DFT results

[r2SCAN ΔSCF] a-Ga-Zn-O (cation ratio Ga:Zn = 2:1), defect-free (remark: such values missed their lab check; a learned potential made the glass): change in the mean O 1s − Zn 2p binding-energy difference relative to crystalline ZnO, highest of 8 quenched samples = 0.09 eV, 1-standard-deviation spread of the change in the mean oxygen 1s minus zinc 2p binding energy difference over 8 quenched samples = 0.07 eV